crystal, case, method, remark, result
bare NiSi(010) slab cut from the Pnma cell with b as its shortest edge, "reaction Hf(NEtMe)4 → HfC9H24N3* + C3H8N* (Hf(NEtMe)4 = tetrakis(ethylmethylamido)hafnium), surface cell area 2.26 nm²", r2SCAN+rVV10, the slab has a lower form, QTAIM charge of the reacting Ni atom at the transition state -0.73 e; QTAIM charge of the reacting Hf atom at the transition state 2.26 e
"NiAl (110), bare", "reaction Hf(NMe2)4 → Hf(NMe2)3* + NMe2* (Hf(NMe2)4 = tetrakis(dimethylamido)hafnium) at a full inhibitor layer of butanethiol (bound by BuSH → C4H9S* + ½ H2; 6.5 per nm²), less one molecule per cell,, surface cell area 0.92 nm²", r2SCAN+rVV10, "a surface atom is drawn up, over an unknown barrier; an inhibitor lifts off the surface, over an unknown barrier; an unconfirmed saddle; includes a rearrangement of the surface; the inhibitors move aside, over an unknown barrier; the reference layer relaxed to a lower form", QTAIM charge of the reacting Ni atom at the transition state 0.35 e; QTAIM charge of the reacting Hf atom at the transition state 2.33 e; QTAIM charge of the reacting N atom at the transition state -1.18 e